| crystal | symmetry | system | method | result |
|---|---|---|---|---|
| tetragonal bismuth chloride oxide | - | carriers: electrons, per-atom: 0.1 | r²SCAN | superconducting temperature with 0.1 electrons per atom in r2SCAN 5.1 K; superconducting temperature by anisotropic theory with 0.1 electrons per atom in r2SCAN 5.7 K; electron-phonon coupling λ with 0.1 electrons per atom in r2SCAN 0.61; logarithmic mean energy of the phonons that couple with 0.1 electrons per atom in r2SCAN 20.2 meV |
| BaTe3 (barium tritelluride) | P-42_1m, No. 113 | - | r²SCAN | electron mass in the lightest direction 0.48 mₑ; electron mass in the heaviest direction 1.83 mₑ; electrons' distance to the next band at their edge 0.41 eV; electrons' least distance to the next band, among the states near their edge 0.31 eV; distance from the electrons' edge to the other spin's 0.00 eV; hole mass in the lightest direction 1.42 mₑ |